r2SCAN+rVV10//rev-vdW-DF2 predicts that a layer of adsorbed OH on Si-terminated C49 TiSi2(021) (lattice parameters a < c < b) (in-plane cell area 1.36 nm²) (remark: not checked against measurements; the surface itself rearranges; may be far too high, as forms that rebuild the surface were set aside) has a ΔEf per adsorbate at 13.3 nm^-2 vs. H2O(g) and H2(g), mean of -1.21 eV.
RPBE//rev-vdW-DF2 predicts that Al(CH3) overlayer on Ru(10-15) (in-plane cell area 1.35 nm²) (remark: not checked against measurements; a forced packing, past saturation) has an average formation energy per adsorbed species at 12.6 per square nanometre, referred to solid aluminum and the gases CH4 and H2 of 0.02 eV.
optB88-vdW//rev-vdW-DF2 predicts that Si-terminated IrSi(011) bearing a CN adlayer (axes b < a < c) (in-plane cell area 1.57 nm²) (remark: not checked against measurements; the surface itself rearranges) has a coverage-dependent average formation energy per adsorbate, θ = 7.6 nm⁻², relative to CH4, NH3 and H2 in the gas phase of 2.37 eV, a coverage-dependent average formation energy per adsorbate, θ = 8.3 nm⁻², relative to CH4, NH3 and H2 in the gas phase of 2.45 eV and a coverage-dependent average formation energy per adsorbate, θ = 11.4 nm⁻², relative to CH4, NH3 and H2 in the gas phase of 2.85 eV.
RPBE//rev-vdW-DF2 gives an adlayer of acac on Al-terminated RuAl(100) (1.07 nm² cell, acac: acetylacetonate) (remark: not checked against measurements) a coverage-dependent average formation energy per adsorbate, θ = 0.9 nm⁻², relative to CH4, H2O and H2 in the gas phase of 4.81 eV, a coverage-dependent average formation energy per adsorbate, θ = 2.8 nm⁻², relative to CH4, H2O and H2 in the gas phase of 4.78 eV and a coverage-dependent average formation energy per adsorbate, θ = 3.7 nm⁻², relative to CH4, H2O and H2 in the gas phase of 5.47 eV.
optB88-vdW//rev-vdW-DF2 gives the NH adlayer on the Mo/N-terminated β-Mo2N(001) surface (in-plane cell area 1.08 nm²) (remark: not checked against measurements; the surface itself rearranges) a ΔEf per adsorbate at 9.3 nm^-2 vs. NH3(g) and H2(g), mean of -0.14 eV and a ΔEf per adsorbate at 11.1 nm^-2 vs. NH3(g) and H2(g), mean of 0.00 eV.
RPBE//rev-vdW-DF2 gives atomic fluorine on the Si-terminated (011) face of PtSi (axes b < a < c) (in-plane cell area 1.58 nm²) (remark: not checked against measurements; the surface itself rearranges; lies above a mixture of thinner and denser layers in rev-vdW-DF2; may be far too high, as forms that rebuild the surface were set aside) a mean formation energy per adsorbate at 7.6 per nm², against F2(g) of -3.85 eV.
rev-vdW-DF2 gives SiF overlayer on Ir(111) (in-plane cell area 1.03 nm²) (remark: the surface itself rearranges; at best metastable in rev-vdW-DF2; a forced packing, past saturation) a coverage-dependent average formation energy per adsorbate, θ = 15.5 nm⁻², relative to HF, SiH4 and H2 in the gas phase of -1.72 eV.
r2SCAN+rVV10//rev-vdW-DF2 gives BH overlayer on Pt(111) (in-plane cell area 1.29 nm²) a ΔEf per adsorbate at 0.8 nm^-2 vs. BH3(g) and H2(g), mean of -2.52 eV, a ΔEf per adsorbate at 2.3 nm^-2 vs. BH3(g) and H2(g), mean of -2.48 eV, a ΔEf per adsorbate at 4.7 nm^-2 vs. BH3(g) and H2(g), mean of -2.39 eV, a ΔEf per adsorbate at 7.0 nm^-2 vs. BH3(g) and H2(g), mean of -2.31 eV, a ΔEf per adsorbate at 9.3 nm^-2 vs. BH3(g) and H2(g), mean of -2.20 eV and a ΔEf per adsorbate at 11.7 nm^-2 vs. BH3(g) and H2(g), mean of -2.08 eV.
rev-vdW-DF2 predicts that CHC overlayer on Mo(321) (in-plane cell area 1.11 nm²) has a ΔEf per adsorbate at 9.0 nm^-2 vs. CH4(g) and H2(g), mean of 1.89 eV and a ΔEf per adsorbate at 10.8 nm^-2 vs. CH4(g) and H2(g), mean of 2.29 eV.
r2SCAN+rVV10//rev-vdW-DF2 gives an adlayer of SiF on Si-terminated HfSi(210) (axes b < c < a) (1.07 nm² cell) (remark: not checked against measurements; lies above a mixture of thinner and denser layers in rev-vdW-DF2) a coverage-dependent average formation energy per adsorbate, θ = 1.9 nm⁻², relative to HF, SiH4 and H2 in the gas phase of -1.39 eV and a coverage-dependent average formation energy per adsorbate, θ = 5.6 nm⁻², relative to HF, SiH4 and H2 in the gas phase of -1.46 eV.
rev-vdW-DF2 predicts that an adlayer of ScCp on Sc/Si-terminated ScSi(010) (axes c < a < b) (1.16 nm² cell) (remark: not checked against measurements) has an average formation energy per adsorbed species at 0.9 per square nanometre, referred to solid scandium and the gases CH4 and H2 of 4.53 eV, an average formation energy per adsorbed species at 3.4 per square nanometre, referred to solid scandium and the gases CH4 and H2 of 3.79 eV and an average formation energy per adsorbed species at 4.3 per square nanometre, referred to solid scandium and the gases CH4 and H2 of 3.83 eV.
RPBE//rev-vdW-DF2 gives an overlayer of CHC species on the NiSi(010) slab terminated by both Ni and Si atoms (bulk axes b < a < c) (in-plane cell area 1.16 nm²) (remark: not checked against measurements) a ΔEf per adsorbate at 0.9 nm^-2 vs. CH4(g) and H2(g), mean of 3.46 eV.
rev-vdW-DF2 gives an atomic Mo adlayer on Si-terminated hexagonal MoSi2(10-11) (in-plane cell area 1.07 nm²) (remark: not checked against measurements; the surface itself rearranges; at best metastable in rev-vdW-DF2; may be far too high, as forms that rebuild the surface were set aside) an E_form per adsorbate (mean, 19.7 nm⁻², μ_Mo = bulk Mo) of 0.63 eV.
r2SCAN+rVV10//rev-vdW-DF2 predicts that Cp adsorbates on NiSi2(111) with Si termination (in-plane cell area 1.54 nm²) (remark: not checked against measurements; lies above a mixture of thinner and denser layers in rev-vdW-DF2) has a ΔEf per adsorbate at 3.3 nm^-2 vs. CH4(g) and H2(g), mean of 6.12 eV and a ΔEf per adsorbate at 4.6 nm^-2 vs. CH4(g) and H2(g), mean of 6.40 eV.
optB88-vdW//rev-vdW-DF2 gives an adlayer of N(CH3)2 on Al/Ir-terminated IrAl(110) (1.02 nm² cell) (remark: not checked against measurements; the surface itself rearranges; a forced packing, past saturation) a coverage-dependent average formation energy per adsorbate, θ = 6.8 nm⁻², relative to CH4, NH3 and H2 in the gas phase of 2.35 eV and a coverage-dependent average formation energy per adsorbate, θ = 7.8 nm⁻², relative to CH4, NH3 and H2 in the gas phase of 2.98 eV.
r2SCAN+rVV10//rev-vdW-DF2 predicts that an adlayer of TaCp on Si-terminated TaSi2(10-12) (in-plane cell area 1.53 nm²) (remark: not checked against measurements; the surface itself rearranges; a forced packing, past saturation; may be too high, as it was run without spin) has an average formation energy per adsorbed species at 4.6 per square nanometre, referred to solid tantalum and the gases CH4 and H2 of 5.52 eV.
rev-vdW-DF2 gives CN/Ti5Si3(0001), Si/Ti-terminated surface (in-plane cell area 1.44 nm²) (remark: not checked against measurements; the program warned about an electronic state) a coverage-dependent average formation energy per adsorbate, θ = 0.7 nm⁻², relative to CH4, NH3 and H2 in the gas phase of 0.24 eV, a coverage-dependent average formation energy per adsorbate, θ = 2.8 nm⁻², relative to CH4, NH3 and H2 in the gas phase of 0.75 eV, a coverage-dependent average formation energy per adsorbate, θ = 3.5 nm⁻², relative to CH4, NH3 and H2 in the gas phase of 1.04 eV and a coverage-dependent average formation energy per adsorbate, θ = 4.2 nm⁻², relative to CH4, NH3 and H2 in the gas phase of 1.23 eV.
rev-vdW-DF2 predicts that an adlayer of SiH3 on Co/Si-terminated CoSi2(110) (1.21 nm² cell) (remark: not checked against measurements) has a ΔEf per adsorbate at 0.8 nm^-2 vs. SiH4(g) and H2(g), mean of -1.03 eV, a ΔEf per adsorbate at 2.5 nm^-2 vs. SiH4(g) and H2(g), mean of -1.05 eV, a ΔEf per adsorbate at 3.3 nm^-2 vs. SiH4(g) and H2(g), mean of -1.06 eV, a ΔEf per adsorbate at 4.1 nm^-2 vs. SiH4(g) and H2(g), mean of -1.06 eV, a ΔEf per adsorbate at 4.9 nm^-2 vs. SiH4(g) and H2(g), mean of -1.07 eV and a ΔEf per adsorbate at 5.8 nm^-2 vs. SiH4(g) and H2(g), mean of -0.90 eV.
r2SCAN+rVV10//rev-vdW-DF2 predicts that an adlayer of Cp on Si-terminated TiSi(210) (axes b < c < a) (in-plane cell area 1.95 nm²) (remark: not checked against measurements; a forced packing, past saturation) has a ΔEf per adsorbate at 4.6 nm^-2 vs. CH4(g) and H2(g), mean of 6.45 eV.
r2SCAN+rVV10//rev-vdW-DF2 gives CH3O overlayer on Rh(211) (in-plane cell area 1.07 nm²) (remark: the surface itself rearranges; may be far too high, as forms that rebuild the surface were set aside; the slab's lower magnetic state isn't used) a coverage-dependent average formation energy per adsorbate, θ = 14.1 nm⁻², relative to CH4, H2O and H2 in the gas phase of 1.76 eV.
optB88-vdW//rev-vdW-DF2 predicts that NH2/RhAl(110), Al/Rh-terminated surface (in-plane cell area 1.01 nm²) (remark: not checked against measurements) has a ΔEf per adsorbate at 1.0 nm^-2 vs. NH3(g) and H2(g), mean of -0.55 eV, a ΔEf per adsorbate at 4.0 nm^-2 vs. NH3(g) and H2(g), mean of -0.52 eV, a ΔEf per adsorbate at 5.9 nm^-2 vs. NH3(g) and H2(g), mean of -0.50 eV, a ΔEf per adsorbate at 7.9 nm^-2 vs. NH3(g) and H2(g), mean of -0.47 eV, a ΔEf per adsorbate at 8.9 nm^-2 vs. NH3(g) and H2(g), mean of -0.34 eV and a ΔEf per adsorbate at 9.9 nm^-2 vs. NH3(g) and H2(g), mean of -0.24 eV.
optB88-vdW//rev-vdW-DF2 gives an adlayer of N(CH3)2 on N/Ti-terminated TiN(100) (1.07 nm² cell) (remark: not checked against measurements) a coverage-dependent average formation energy per adsorbate, θ = 0.9 nm⁻², relative to CH4, NH3 and H2 in the gas phase of 1.10 eV, a coverage-dependent average formation energy per adsorbate, θ = 1.9 nm⁻², relative to CH4, NH3 and H2 in the gas phase of 1.03 eV, a coverage-dependent average formation energy per adsorbate, θ = 2.8 nm⁻², relative to CH4, NH3 and H2 in the gas phase of 1.01 eV, a coverage-dependent average formation energy per adsorbate, θ = 3.7 nm⁻², relative to CH4, NH3 and H2 in the gas phase of 0.98 eV, a coverage-dependent average formation energy per adsorbate, θ = 4.7 nm⁻², relative to CH4, NH3 and H2 in the gas phase of 1.07 eV and a coverage-dependent average formation energy per adsorbate, θ = 5.6 nm⁻², relative to CH4, NH3 and H2 in the gas phase of 1.25 eV.
optB88-vdW//rev-vdW-DF2 gives an adlayer of OH on Al/Co-terminated CoAl(110) (0.91 nm² cell) (remark: not checked against measurements; the surface itself rearranges; at best metastable in rev-vdW-DF2) a ΔEf per adsorbate at 15.4 nm^-2 vs. H2O(g) and H2(g), mean of -0.91 eV.
r2SCAN+rVV10//rev-vdW-DF2 gives an adlayer of CoCp on Co/Si-terminated CoSi(100) (in-plane cell area 1.17 nm²) (remark: not checked against measurements; a forced packing, past saturation; the energy of spin polarization is rev-vdW-DF2's; the slab's lower magnetic state isn't used) an average formation energy per adsorbed species at 5.1 per square nanometre, referred to solid cobalt and the gases CH4 and H2 of 6.67 eV.
RPBE//rev-vdW-DF2 predicts that an adlayer of Me-amd on Si-terminated MnP-type RhSi(011) (axes b < a < c) (1.58 nm² cell, Me-amd: N,N'-dimethylacetamidinate) (remark: not checked against measurements) has a coverage-dependent average formation energy per adsorbate, θ = 4.4 nm⁻², relative to CH4, NH3 and H2 in the gas phase of 6.06 eV.
RPBE//rev-vdW-DF2 predicts that atomic I adlayer on Al-terminated θ-CuAl2(001) (in-plane cell area 1.46 nm²) (remark: not checked against measurements) has a mean formation energy per adsorbate at 6.2 per nm², against I2(g) of -1.21 eV and a mean formation energy per adsorbate at 6.8 per nm², against I2(g) of -1.04 eV.
optB88-vdW//rev-vdW-DF2 predicts that an adlayer of NH2 on Al-terminated Al3Ti(110) (1.4 nm² cell) (remark: not checked against measurements; the surface itself rearranges; at best metastable in rev-vdW-DF2; may be far too high, as forms that rebuild the surface were set aside) has a ΔEf per adsorbate at 14.3 nm^-2 vs. NH3(g) and H2(g), mean of -0.56 eV.
rev-vdW-DF2 gives an adlayer of CN on Si-terminated ZrSi2(021) (axes c < a < b) (0.92 nm² cell) (remark: not checked against measurements; the surface itself rearranges; lies above a mixture of thinner and denser layers in rev-vdW-DF2) a coverage-dependent average formation energy per adsorbate, θ = 7.6 nm⁻², relative to CH4, NH3 and H2 in the gas phase of 2.36 eV and a coverage-dependent average formation energy per adsorbate, θ = 9.8 nm⁻², relative to CH4, NH3 and H2 in the gas phase of 2.45 eV.
rev-vdW-DF2 gives an adlayer of atomic Si on Ru/Si-terminated CsCl-type RuSi(110) (in-plane cell area 0.97 nm²) (remark: not checked against measurements; lies above a mixture of thinner and denser layers in rev-vdW-DF2) a ΔEf per adsorbate at 4.1 nm^-2 vs. SiH4(g) and H2(g), mean of -0.32 eV, a ΔEf per adsorbate at 6.2 nm^-2 vs. SiH4(g) and H2(g), mean of -0.31 eV and a ΔEf per adsorbate at 8.2 nm^-2 vs. SiH4(g) and H2(g), mean of -0.34 eV.
RPBE//rev-vdW-DF2 predicts that an adlayer of BH on Co(0001) (0.85 nm² cell) (remark: not checked against measurements; lies above a mixture of thinner and denser layers in rev-vdW-DF2) has a ΔEf per adsorbate at 9.4 nm^-2 vs. BH3(g) and H2(g), mean of -1.07 eV and a ΔEf per adsorbate at 16.5 nm^-2 vs. BH3(g) and H2(g), mean of -0.98 eV.
optB88-vdW//rev-vdW-DF2 predicts that N-terminated ε-TaN(10-11) with an adsorbed layer of CHC (in-plane cell area 1.12 nm²) (remark: not checked against measurements) has a ΔEf per adsorbate at 7.1 nm^-2 vs. CH4(g) and H2(g), mean of 3.06 eV.
r2SCAN+rVV10//rev-vdW-DF2 gives CH3O-covered Si-terminated tetragonal WSi2(112) (in-plane cell area 1.24 nm²) (remark: not checked against measurements; the surface itself rearranges; at best metastable in rev-vdW-DF2; may be far too high, as forms that rebuild the surface were set aside) a coverage-dependent average formation energy per adsorbate, θ = 12.9 nm⁻², relative to CH4, H2O and H2 in the gas phase of 0.87 eV.